With PBEsol on HSE06 geometries, we obtain for Al on Zn's site next to a vacancy of Zn in wurtzite ZnO in P63mc (charge +1, spin 1, about Cs symmetry, nucleus: Zn with 4 O at 1.94 to 2.00 Å, 2.0 Å from the atom with the most spin, mean of 2 alike, the lower in isotropic coupling's size of 2 such) (remark: the isotropic part lacks core polarization) an a_iso(⁶⁷Zn) of -7.84 MHz and a ⁶⁷Zn anisotropic hyperfine constant b (A∥ = a + 2b) of -1.03 MHz.